* TiMnRhPb [F-43m]: LDA bulk modulus 202 GPa
* Ta2Ti3Ge [R-3m]: r2SCAN resistivity times mean free path, ρλ (along c) 14.31 10⁻¹⁶ Ω m²
* RhPt2Al4 [R-3m]: PBEsol resistivity at 300 K 4.7 μΩ cm
* Ca2Li2HfSe5 [C2/m]: r2SCAN volume 22.7 Å³ per atom
* Pb3Sn2S5 [Immm]: r2SCAN+rVV10 (remark: doubtful: it includes the strain energy of another functional's geometry) energy of formation -0.62 eV per atom
* CdHg2Zn2Se5 [I-4m2]: PET-OMAD-S (machine-learned potential) volume 25.9 Å³ per atom
* RbCdInF6 [P312]: HSE06 calculated smallest direct gap 6.538 eV
* Ba4Tl3InP4 [Cm]: LDA (remark: doubtful: it includes the strain energy of another functional's geometry) energy of formation -0.70 eV per atom
* ZnCd4S2Se3 [R3m], (0001) in-plane biaxial strain of -2%: PBEsol (remark: without LO-TO splitting) top optical phonon 299 cm⁻¹
* In2GaBSb4 [Pmm2]: HSE06 energy of formation 0.06 eV per atom
* Cs2NaIrCl6 [Fm-3m]: LDA hole mass (harmonic mean over directions) 2.625 m_e
* ScRhAu2 [P4/mmm]: r2SCAN volume 16.5 Å³ per atom
* beta-molybdenum diboride: PET-MAD-S 1.6 (machine-learned potential) (remark: without LO-TO splitting) top optical phonon 888 cm⁻¹
* TaAuZn2 [Fm-3m]: RPA@r2SCAN energy of formation 0.15 eV per atom
* GeSi7 [Pm]: PET-OMat-S (machine-learned potential) volume 20.8 Å³ per atom
* lithium niobite [P6_3/mmc], uniaxial [11-20] strain of +2%: MN12-SX calculated band gap 2.30 eV
* Ga3In2As4Sb [Cm]: HISS calculated smallest direct gap 1.112 eV, hole mass (harmonic mean over directions) 0.129 m_e
* Ca2CdNSb [P4/mmm]: PET-MAD-S 1.6 (machine-learned potential) shear modulus (Hill average) 43.92 GPa, Young's modulus (Hill average) 107.3 GPa, elastic constant C11 117.8 GPa, elastic constant C12 23.51 GPa, elastic constant C13 44.99 GPa, elastic constant C33 118.2 GPa
* Ba2AlVO6 [Fm-3m]: HSE06 calculated band gap 2.69 eV
* TiCo4Au [F-43m]: PBEsol (remark: doubtful) elastic constant C44 91.50 GPa, largest spin moment on one atom 1.334 μB, Poisson's ratio (Hill average) 0.315, longitudinal speed of sound in a polycrystal 5.369 km/s, transverse speed of sound in a polycrystal 2.790 km/s, elastic Debye temperature 404.1 K
* Ga6P2AsSb3 [P3m1]: mTASK (remark: doubtful: so small a gap may close between the k-points) calculated band gap 0.02 eV
* In3GaP3As [Amm2], biaxially strained by +3% in the (001) plane, cell otherwise fixed: SevenNet-0 (machine-learned potential) (remark: without LO-TO splitting) top optical phonon 296 cm⁻¹
* RbOsF6 [R-3m]: r2SCAN mean electron mass 5.51 electron masses
* Gd3InO [P-4m2]: PBEsol elastic constant C44 48.17 GPa, highest zone-centre vibration of the computed cell 391.1 cm⁻¹, largest spin moment on one atom 6.921 μB, Poisson's ratio (Hill average) 0.247, longitudinal speed of sound in a polycrystal 4.064 km/s, transverse speed of sound in a polycrystal 2.356 km/s
* FrLiHgS2 [I-4m2], +2.25% [110]/[001] shear strain: r2SCAN mean distance to the nearest neighbour 2.796 Å, shortest distance from Hg to its first shell of neighbours 2.581 Å, longest distance from Hg to its first shell of neighbours 2.581 Å
* Pd3Pt5B4 [Cm]: PBEsol density of states within about 0.4 eV of the Fermi level 0.269 states/eV per atom, shear modulus (Hill average) 53.85 GPa, Young's modulus (Hill average) 149.9 GPa, highest zone-centre vibration of the computed cell 688.6 cm⁻¹, energy of mixing from Pd2B and Pt2B in the Pnnm structure -19.46 meV/atom, Poisson's ratio (Hill average) 0.392
* Pd7Au [Fm-3m]: PBEsol volume 14.8 Å³ per atom
* LaAlSeS [Pm]: PBEsol transverse speed of sound in a polycrystal 2.797 km/s, elastic Debye temperature 328.5 K
* BiRhBr6 [C2]: r2SCAN+D3(BJ) lattice constant a 6.813 Å, lattice constant b 11.82 Å, lattice constant c 6.576 Å, density 5.278 g/cm³, mean distance to the nearest neighbour 2.548 Å, β of the conventional cell 109.9 °
* Cs2AgRhF6 [Fm-3m]: SevenNet-0 (machine-learned potential) volume 18.3 Å³ per atom
* Sr3GeO5 [P-43m], at 5 GPa: PET-OMat-S (machine-learned potential) volume 16.2 Å³ per atom
* Ta8AlGaGe2 [P422], biaxially strained by +2.4% in the (001) plane, cell otherwise fixed: r2SCAN density of states within about 0.4 eV of the Fermi level 0.570 states/eV per atom, energy relative to the unstrained cell 27.95 meV/atom, mean in-plane stress, positive in tension 10.57 GPa